Calculations on the formation of the ZrCl2⁺/Cl⁻ ion pair in electron collisions with free ZrCl3 molecules with PBE0-D3(BJ)//ωB97X-D3(BJ) (remark: not checked against measurements) yield a 0 K thermochemical threshold energy of 8.92 eV.

Calculations on the gas-phase dissociative electron attachment e⁻ + GaMe2(OSiMe3) → GaMe(OSiMe3)⁻ + CH3 with PBE0-D3(BJ)//ωB97X-D3(BJ) (remark: not checked against measurements) yield a 0 K thermochemical threshold energy of 1.60 eV.

With r²SCAN-D4//ωB97X-D3(BJ), we obtain for the gas-phase dissociative electron attachment e⁻ + SnHI → SnI + H⁻ (remark: not checked against measurements) a 0 K thermochemical threshold energy of 1.73 eV.

With PBE0-D3(BJ)//ωB97X-D3(BJ), we obtain for the AlH(PH3)⁺ + H + 2e⁻ channel in electron ionization of gaseous AlH2(PH3) (remark: not checked against measurements) a 0 K thermochemical threshold energy of 9.27 eV.

Calculations on dissociative electron capture by gaseous InH(OH)2 to give In(OH)2⁻ and atomic hydrogen with r²SCAN-D4//ωB97X-D3(BJ) (remark: not checked against measurements) yield a 0 K thermochemical threshold energy of 0.47 eV.

With r²SCAN-D4//ωB97X-D3(BJ), we obtain for the NbF2Cl2⁺ + Cl + 2e⁻ channel in electron ionization of gaseous NbF2Cl3 (remark: not checked against measurements) a 0 K thermochemical threshold energy of 11.32 eV.

With B2GP-PLYP-D3(BJ)//ωB97X-D3(BJ), we obtain for the gas-phase dissociative ionization e⁻ + ZnH(NHtBu) → ZnH⁺ + NHtBu + 2 e⁻ (remark: not checked against measurements) a 0 K thermochemical threshold energy of 11.27 eV.

Calculations on the gas-phase dissociative electron attachment e⁻ + AlH2(OMe) → AlH(OMe) + H⁻ with ωB97M-V//ωB97X-D3(BJ) (remark: not checked against measurements) yield a 0 K thermochemical threshold energy of 2.88 eV.

Calculations on the reaction AlH2(NH2)(g) + e⁻ → AlH2(g) + NH2⁻(g) with ωB97M-V//ωB97X-D3(BJ) (remark: not checked against measurements) yield a 0 K thermochemical threshold energy of 4.06 eV.

Calculations on the formation of the BBr2⁺/Cl⁻ ion pair in electron collisions with free BClBr2 molecules with B2GP-PLYP-D3(BJ)//ωB97X-D3(BJ) (remark: not checked against measurements) yield a 0 K thermochemical threshold energy of 8.52 eV.

With r²SCAN-D4//ωB97X-D3(BJ), we obtain for the gas-phase dissociative electron attachment e⁻ + CuF → Cu + F⁻ (remark: not checked against measurements) a 0 K thermochemical threshold energy of 0.90 eV.

Calculations on the gas-phase ion-pair formation e⁻ + PH(NMe2) → P(NMe2)⁺ + H⁻ + e⁻ with ωB97M-V//ωB97X-D3(BJ) (remark: not checked against measurements) yield a 0 K thermochemical threshold energy of 9.21 eV.

Calculations on the formation of the YCl2⁺/H⁻ ion pair in electron collisions with free YHCl2 molecules with PBE0-D3(BJ)//ωB97X-D3(BJ) (remark: not checked against measurements) yield a 0 K thermochemical threshold energy of 8.85 eV.

Calculations on the gas-phase dissociative ionization e⁻ + ScH(vinyl)2 → ScH(vinyl) + C2H3⁺ + 2 e⁻ with CCSD(T)//ωB97X-D3(BJ) (remark: not checked against measurements) yield a 0 K thermochemical threshold energy of 12.34 eV.

With r²SCAN-D4//ωB97X-D3(BJ), we obtain for the MoOCl⁺ + Cl + 2e⁻ channel in electron ionization of gaseous MoOCl2 (remark: not checked against measurements) a 0 K thermochemical threshold energy of 12.82 eV.

With r²SCAN-D4//ωB97X-D3(BJ), we obtain for the gas-phase dissociative ionization e⁻ + TaCl3(OtBu) → TaCl3 + OtBu⁺ (rearranged) + 2 e⁻ (remark: not checked against measurements; a ground state's spin is unsure) a 0 K thermochemical threshold energy of 10.57 eV.

Calculations on the reaction HNiPr2(g) + e⁻ → NiPr2⁺(g, rearranged) + H⁻(g) + e⁻ (parent molecule: diisopropylamine) with r²SCAN-D4//ωB97X-D3(BJ) (remark: not checked against measurements) yield a 0 K thermochemical threshold energy of 8.31 eV.

With B2GP-PLYP-D3(BJ)//ωB97X-D3(BJ), we obtain for the gas-phase reaction of Ir(O2CH) with a free electron to produce Ir and the O2CH⁻ anion (remark: not checked against measurements; a ground state's spin is unsure) a 0 K thermochemical threshold energy of -0.34 eV.

With PBE0-D3(BJ)//ωB97X-D3(BJ), we obtain for the GeHBr + H⁻ channel of DEA to gaseous GeH2Br (remark: not checked against measurements) a 0 K thermochemical threshold energy of 1.33 eV.

Calculations on ScH2⁻ formation through loss of neutral OH in DEA to gaseous ScH2(OH) with r²SCAN-D4//ωB97X-D3(BJ) (remark: not checked against measurements) yield a 0 K thermochemical threshold energy of 4.66 eV.

Calculations on the IrCl + H⁻ channel of DEA to gaseous IrHCl with B2GP-PLYP-D3(BJ)//ωB97X-D3(BJ) (remark: not checked against measurements) yield a 0 K thermochemical threshold energy of 2.31 eV.

With PBE0-D3(BJ)//ωB97X-D3(BJ), we obtain for the gas-phase dissociative ionization e⁻ + Mn(CO)5 → Mn(CO)4 + CO⁺ + 2 e⁻ (remark: not checked against measurements; the double hybrid and the other functionals disagree; a ground state's spin is unsure) a 0 K thermochemical threshold energy of 15.82 eV.

With B2GP-PLYP-D3(BJ)//ωB97X-D3(BJ), we obtain for the gas-phase dissociative ionization e⁻ + CH2Ph → Ph + CH2⁺ + 2 e⁻ (parent molecule: benzyl radical) (remark: not checked against measurements; spin-contaminated) a 0 K thermochemical threshold energy of 15.38 eV.

Calculations on the gas-phase dissociative ionization e⁻ + TeH(tBu) → TeH⁺ + tBu + 2 e⁻ with PBE0-D3(BJ)//ωB97X-D3(BJ) (remark: not checked against measurements) yield a 0 K thermochemical threshold energy of 10.96 eV.